Calculated properties

1. BiP₃Se₂Te₄ (Imm2), pressurized to 6 GPa: PET-OMAD-S (machine-learned potential) V/N 22.5 Å3/atom